Au3Ag6In2, (001)-cut slab, film thickness ~10 Å, plane indexed on the ordered lattice, Bi replacing the outermost Ag atoms | PBEsol (remark: doubtful) | density of states N(E) averaged over approximately EF ± 0.2 eV 0.293 states/eV per atom
BaRhB (P4/nmm), (100) facet, 9.7 Å thin film | LDA (remark: doubtful) | density of states N(E) averaged over approximately EF ± 0.2 eV 0.624 states/eV per atom
GdCuCd (P-62m), (10-10) facet, 12.8 Å thin film | PBEsol | density of states N(E) averaged over approximately EF ± 0.2 eV 1.315 states/eV per atom | spin polarisation of the electronic states near the Fermi level -28.12 % | highest spin magnetic moment among all atomic sites 7.061 μB
Pd3Te2 (R32), (0001) facet, 7.9 Å thin film | r2SCAN | density of states N(E) averaged over approximately EF ± 0.2 eV 0.874 states/eV per atom